* AlF₃ in amorphous form, ligand transfer F* + B(CH3)3 → CH3* + BF(CH3)2, which hands CH3 to a top Al atom (originally bonded to 5 F), surface unit cell of 1.39 nm²: r2SCAN+rVV10 (remark: one site of one small amorphous model) equilibrium length of the newly formed C-Al bond in the optimized product structure 1.92 Å